Computed values

Within transition-state theory on HSE06-D3(BJ)//r²SCAN+rVV10, the etch step (*O)2SiF2 + HF(g) + HF(g) → (*O)SiF3 + *OH + HF(g) (HF breaking the Si-O back bond, with a second HF as the proton's relay; once the site has reacted with 1 HF) on α-cristobalite SiO2(101) with 4.9 F per nm² (1.63 nm² cell) (remark: r2SCAN+rVV10 missed its lab check on barriers) is found to have a decadic logarithm of the barrier-crossing rate constant in s⁻¹ from the adsorbed state at 25 °C of -5.0, a decadic logarithm of the barrier-crossing rate constant in s⁻¹ from the adsorbed state at 250 °C of 1.4 and a decadic logarithm of the barrier-crossing rate constant in s⁻¹ from the adsorbed state at 600 °C of 4.7.
Within dielectric-dependent range-separated hybrid r²SCAN, a vacancy of Se beside a vacancy of Se across the layer in free-standing monolayer SnSe (puckered) (remark: an unsure charge correction; such values missed their lab check) is found to have an E(+2/0) - E_VBM of 0.65 eV, an E_CBM - E(+2/0) of 1.54 eV and a (+2/0) charge transition level relative to the vacuum level of -4.43 eV.